Computed values

r2SCAN+U+rVV10 predicts that PdMnO4 (C2/m) (at 600 K) has a median speed of the phonons responsible for heat conduction along the hardest heat-flow direction of 1.2 km s⁻¹ and a median τ of heat-carrying phonons along the direction of lowest κ of 18 ps. r²SCAN gives NaSmS2 (R-3m) a formation energy from the elements of -2.11 eV atom⁻¹.